PET-OMat-S (machine-learned potential) predicts that Sr8Ca [I4/mmm] has an elastic constant C44 of 10.69 GPa, a Poisson's ratio ν_H in the Hill approximation of 0.295, a polycrystalline P-wave velocity of 2.752 km/s, a polycrystalline transverse sound velocity of 1.483 km/s and a Debye temperature (elastic) of 130.9 K.
PET-OMat-S (machine-learned potential) predicts that V2AlN [P63/mmc] has an elastic constant C44 of 119.8 GPa, a Poisson's ratio ν_H in the Hill approximation of 0.228, a polycrystalline P-wave velocity of 7.816 km/s, a polycrystalline transverse sound velocity of 4.640 km/s and a Debye temperature (elastic) of 671.8 K.
PET-OMAD-S (machine-learned potential) gives HgCd4S4Se [#160] an elastic constant C44 of 13.16 GPa, a Poisson's ratio ν_H in the Hill approximation of 0.377, a polycrystalline P-wave velocity of 3.756 km/s, a polycrystalline transverse sound velocity of 1.670 km/s and a Debye temperature (elastic) of 190.6 K.
PBEsol gives LiGaPb2O6 (lithium gallium lead oxide) [#162] an elastic constant C44 of 54.93 GPa, a Poisson's ratio ν_H in the Hill approximation of 0.303, a polycrystalline P-wave velocity of 5.143 km/s, a polycrystalline transverse sound velocity of 2.736 km/s and a Debye temperature (elastic) of 400.0 K.
PET-OMat-S+D3(BJ) (machine-learned potential) gives MgAg2TiS4 (magnesium silver titanium sulfide) [#82] an elastic constant C44 of 7.51 GPa, a Poisson's ratio ν_H in the Hill approximation of 0.437, a polycrystalline P-wave velocity of 4.364 km/s, a polycrystalline transverse sound velocity of 1.457 km/s and a Debye temperature (elastic) of 175.8 K.
MACE-MPA-0 (machine-learned potential) gives Y2Cu2GeSn [#156] an elastic constant C44 of 64.03 GPa, a Poisson's ratio ν_H in the Hill approximation of 0.240, a polycrystalline P-wave velocity of 4.779 km/s, a polycrystalline transverse sound velocity of 2.796 km/s and a Debye temperature (elastic) of 337.1 K.
PET-OMat-S+D3(BJ) (machine-learned potential) predicts that ordered In0.75Ga0.25Se [#156] has an elastic constant C44 of 9.37 GPa and a Poisson's ratio ν_H in the Hill approximation of 0.265.
PET-MAD-S 1.6 (machine-learned potential) predicts that ScInAl2N4 (scandium indium aluminum nitride) [#166] has an elastic constant C44 of 140.4 GPa and a Poisson's ratio ν_H in the Hill approximation of 0.224.
PBEsol predicts that ilmenite-type magnesium metastannate has an elastic constant C44 of 72.24 GPa, a Poisson's ratio ν_H in the Hill approximation of 0.280, a polycrystalline P-wave velocity of 6.783 km/s, a polycrystalline transverse sound velocity of 3.751 km/s and a Debye temperature (elastic) of 553.8 K.
PET-MAD-S 1.6 (machine-learned potential) predicts that Al2B2P3As [#156] has an elastic constant C44 of 55.06 GPa, a Poisson's ratio ν_H in the Hill approximation of 0.229, a calculated Vickers hardness (empirical relation) of 10.22 GPa, a polycrystalline P-wave velocity of 7.894 km/s, a polycrystalline transverse sound velocity of 4.683 km/s and a Debye temperature (elastic) of 608.0 K.
r2SCAN gives Cs2NaLiSe2 (cesium sodium lithium selenide) [#115] an elastic constant C44 of 6.65 GPa, a Poisson's ratio ν_H in the Hill approximation of 0.299, a polycrystalline P-wave velocity of 2.910 km/s, a polycrystalline transverse sound velocity of 1.558 km/s and a Debye temperature (elastic) of 163.6 K.
PET-OMat-S (machine-learned potential) predicts that Y3PdZn3Ge2 (yttrium palladium zinc germanide) [#189] has an elastic constant C44 of 62.46 GPa, a Poisson's ratio ν_H in the Hill approximation of 0.271, a polycrystalline P-wave velocity of 4.534 km/s, a polycrystalline transverse sound velocity of 2.541 km/s and a Debye temperature (elastic) of 310.5 K.
PET-OMat-S+D3(BJ) (machine-learned potential) gives RbPt2S3 (rubidium platinum sulfide) [#166] an elastic constant C44 of 10.60 GPa, a maximum zone-centre phonon frequency ω_max of the modelled cell of 344.8 1/cm, a Poisson's ratio ν_H in the Hill approximation of 0.285, a polycrystalline P-wave velocity of 2.994 km/s, a polycrystalline transverse sound velocity of 1.642 km/s and a Debye temperature (elastic) of 190.1 K.
PBEsol gives Ba2ScTiO6 (barium scandium titanium oxide) [#225] an elastic constant C44 of 77.10 GPa, a maximum local spin moment of 0.125 μB, a Poisson's ratio ν_H in the Hill approximation of 0.267, a polycrystalline P-wave velocity of 6.745 km/s, a polycrystalline transverse sound velocity of 3.801 km/s and a Debye temperature (elastic) of 530.6 K.
PET-OMat-S (machine-learned potential) gives intermetallic WRhAl2 [#65] (remark: doubtful: it relaxed to a cell whose proportions differ from the given one's by over 8%) an elastic constant C44 of 115.6 GPa, a Poisson's ratio ν_H in the Hill approximation of 0.342, a polycrystalline P-wave velocity of 5.307 km/s, a polycrystalline transverse sound velocity of 2.598 km/s and a Debye temperature (elastic) of 356.4 K.
MACE-MPA-0 (machine-learned potential) predicts that intermetallic Mg2CuAl [#99] has an elastic constant C44 of 30.52 GPa, a Poisson's ratio ν_H in the Hill approximation of 0.296, a polycrystalline P-wave velocity of 5.190 km/s, a polycrystalline transverse sound velocity of 2.794 km/s and a Debye temperature (elastic) of 357.3 K.